monoclinic Li2ScZrSb8O15N (space group C2) by HSE06 => computed direct band gap 2.95 eV
triclinic Re2PS4I2 (space group P-1) by HSE06 => computed direct band gap 1.92 eV
PtS2 (space group P-3m1) by HSE06 => computed direct band gap 1.34 eV
trigonal W2Si3P6Se (space group P3m1) by HSE06 => computed direct band gap 1.18 eV
monoclinic ZnIn2SeS3 (space group P2/m) by r2SCAN+rVV10 => computed direct band gap 1.67 eV
monoclinic CaLu3AlSiO9 (space group P2_1/c) by HSE06 => computed direct band gap 6.06 eV
rhombohedral strontium titanium trioxide (SrTiO3) (space group R-3c) by HSEsol => computed direct band gap 3.43 eV, ρ 5.28 g/cm³, decomposition energy ΔEd (compound minus competing phases) -49 meV per atom [measured: SrTiO3 (Pm-3m): density 5.123 g/cm³ (298 K); SrTiO3 (cubic perovskite): smallest direct gap 3.75 eV (298 K, Gamma-Gamma)]
rhombohedral CuGeSbTeSe2 (space group R3m) by HSE06 => computed direct band gap 0.69 eV, computed Eg (with SOC) 0.29 eV, ρ 6.03 g/cm³, decomposition energy ΔEd (compound minus competing phases) 109 meV per atom